First-principles data

## Hf2ZrNb2S10 [P3m1], neutral S vacancy (site 9 of 10), 45-atom cell
rVV10 results
average DOS within approximately ±0.4 eV of the Fermi level: 0.326 states/eV per atom

## SnSbTe3 [P-1]
OFR2 results
average DOS within approximately ±0.4 eV of the Fermi level: 0.436 states/eV per atom

## Sr2AuGe3 [Fmmm, #69], point defect Vac_Sr[0] (next to 4 Au and 8 Ge), 24 atoms/cell
HSE06 results
average DOS within approximately ±0.4 eV of the Fermi level: 0.259 states/eV per atom

## SnSi4Ge5 [R3m]
LDA results
average DOS within approximately ±0.4 eV of the Fermi level: 0.071 states/eV per atom